{"formula": "CuScO3", "sg": "R-3c", "xc": "r2SCAN", "density of states within about 0.2 eV of the Fermi level [states/eV per atom]": 0.240}
{"formula": "Ni3Sn-type InNi3", "xc": "LDA", "density of states within about 0.2 eV of the Fermi level [states/eV per atom]": 1.407, "largest spin moment on one atom [μB]": 0.000}
{"formula": "Sc2Cu2GeSiSb2", "sg": "P-4m2", "xc": "PBEsol", "density of states within about 0.2 eV of the Fermi level [states/eV per atom]": 0.449, "shear modulus (Hill average) [GPa]": 47.64, "Young's modulus (Hill average) [GPa]": 121.8, "elastic constant C11 [GPa]": 153.9, "elastic constant C12 [GPa]": 70.10, "elastic constant C13 [GPa]": 67.60}
{"formula": "hcp Fe", "case": "+3% uniaxial strain along [1-100], other dimensions held", "xc": "HSEsol", "density of states within about 0.2 eV of the Fermi level [states/eV per atom]": 0.818, "mean Fermi velocity [10⁵ m/s]": 5.165, "energy relative to the unstrained cell [meV/atom]": 17.67, "uniaxial stress, positive in tension [GPa]": 18.95}
{"formula": "Ti3Pt2Si4", "sg": "P3m1", "xc": "r2SCAN", "density of states within about 0.2 eV of the Fermi level [states/eV per atom]": 0.819}
{"formula": "AlNb4", "sg": "Fmmm", "case": "+0.75% uniaxial strain along [001]", "xc": "LDA", "density of states within about 0.2 eV of the Fermi level [states/eV per atom]": 0.987}
{"formula": "PtAg3", "sg": "Pm-3m", "case": "at 4 GPa", "xc": "HSE06", "remark": "doubtful: the k-mesh, or the interpolation on it, may be too coarse", "density of states within about 0.2 eV of the Fermi level [states/eV per atom]": 0.258, "mean Fermi velocity [10⁵ m/s]": 11.20}
{"formula": "CaLi2Ge", "sg": "Fm-3m", "xc": "PBEsol", "density of states within about 0.2 eV of the Fermi level [states/eV per atom]": 0.071, "shear modulus (Hill average) [GPa]": 30.65, "Young's modulus (Hill average) [GPa]": 73.22, "elastic constant C11 [GPa]": 71.58, "elastic constant C12 [GPa]": 24.16, "elastic constant C44 [GPa]": 36.38}